DFT results

crystal, case, theory, result
water-solvated GeH(SiH3)F-H, before the bond indicated by the dash is attacked, B3LYP-D4/C-PCM, r(Ge–H_leaving) 1.538 Å
the intermediate in the aqueous cleavage of the Ge-H bond of GeH(GeH3)2-H (a cluster model of germanium) by OH⁻, "4 further explicit waters, etchant at 1 mol/L, direct path with no adduct; at this point: with the bond broken and a new group on the center", B3LYP-D4/C-PCM, r(Ge–H_leaving) 3.504 Å; internuclear separation R(Ge–O) of the new bond 1.833 Å; angle between the newly formed bond and the leaving-group bond 42 degrees
gaseous GeHMeCl, name: chlorohydrido(methyl)germanium, ωB97X-D3(BJ), germanium–hydrogen distance (centre to ligand) 1.548 Å; d(Ge–C) 1.954 Å; d(Ge–Cl) 2.164 Å; θ(C–Ge–Cl) 106 degrees; θ(C–Ge–H) 113 degrees; θ(Cl–Ge–H) 106 degrees
gaseous GeHFCl, name: chlorofluorogermyl radical, ωB97X-D3(BJ), d(Ge–H) 1.553 Å; d(Ge–F) 1.740 Å; d(Ge–Cl) 2.141 Å; θ(Cl–Ge–F) 105 degrees; θ(Cl–Ge–H) 109 degrees; θ(F–Ge–H) 106 degrees
first intermediate in the aqueous cleavage of the Ge-H bond of Ge(OH)3-H by F⁻, "3 further explicit waters, etchant at 1 mol/L, associative path; at this point: adduct", B3LYP-D4/C-PCM, r(Ge–H_leaving) 1.534 Å; internuclear separation R(Ge–F) of the new bond 1.945 Å; angle between the newly formed bond and the leaving-group bond 89 degrees
gaseous GeH3F, -, PBE0-D3(BJ), Ge-H internuclear separation (center-ligand) 1.524 Å; Ge-F internuclear separation (center-ligand) 1.739 Å; partial charge on the central Ge from IAO population analysis 0.86 e; net atomic charge of the central germanium atom by Bader partitioning 1.73 e
gaseous GeH3(NMe2)⁺, "doublet, cation of: (dimethylamino)germane", ωB97X-D3(BJ), germanium–hydrogen distance (centre to ligand) 1.524 Å; d(Ge–N) 1.955 Å; smallest angle between two Ge–H bonds at the same Ge atom 115 degrees; ∠(H–Ge–H)_max 116 degrees; smallest H–Ge–N valence angle 102 degrees; max. bond angle H-Ge-N 103 degrees
the second transition state in the aqueous cleavage of the Ge-H bond of Ge(SiH3)2F-H (a cluster model of SiGe) by OH⁻, "3 further explicit waters, etchant at 1 mol/L, associative path; at this point: Ge-H breaks and 2 H transfers", B3LYP-D4/C-PCM, r(Ge–H_leaving) 2.172 Å; magnitude of the imaginary frequency ν‡ 774 cm^-1